First-principles data

Q: What does PBEsol give for MgY2Ag [P4/mmm]?
A: The elastic Debye temperature is 264.6 K.

Task: estimate the PBEsol result for CaCr2B6 [Immm].
Answer: elastic Debye temperature 988.2 K